Calculated properties

Calculations on the ligand transfer F* + Ga(CH3)3 → CH3* + GaF(CH3)2, which hands CH3 to a top Al atom (originally bonded to 2 O and 2 F) on fluorinated α-Al2O3(0001), with 10.2 F per nm² (1.37 nm² cell) with r²SCAN+rVV10 (remark: the starting site has a lower form) yield a length of the new C-Al bond in the product of 1.91 Å.